Calculated properties

According to r2SCAN, orthorhombic Al9 Au4 La11 [Cmmm] has an electronic density of states N(E_F) with SO coupling of 0.56 per eV per atom. At the r2SCAN level, tetragonal Ga3 Ir4 La2 Mg1 [P-4m2] shows an electronic density of states N(E_F) with SO coupling of 0.45 per eV per atom. At the r2SCAN level, tetragonal Mg4 Pt4 Sc5 [I4/m] shows an electronic density of states N(E_F) with SO coupling of 0.70 per eV per atom and a cohesive energy per atom with spin-orbit coupling (SOC) of 4.52 eV atom⁻¹. At the r2SCAN level, hexagonal Fe3 Sc2 W1 [P63/mmc] shows an electronic density of states N(E_F) with SO coupling of 0.83 per eV per atom and a cohesive energy per atom with spin-orbit coupling (SOC) of 4.93 eV atom⁻¹. According to r2SCAN, hexagonal Ba1 Tl2 [P63/mmc] has an electronic density of states N(E_F) with SO coupling of 0.09 per eV per atom. According to r2SCAN, tetragonal Hf2 In3 [P4/m] has an electronic density of states N(E_F) with SO coupling of 0.49 per eV per atom. According to r2SCAN, Fr2Tl3Sb [C2/c] has an electronic density of states N(E_F) with SO coupling of 0.31 per eV per atom. At the r2SCAN level, orthorhombic Ge1 La3 Sn1 [Fmmm] shows an electronic density of states N(E_F) with SO coupling of 0.25 per eV per atom.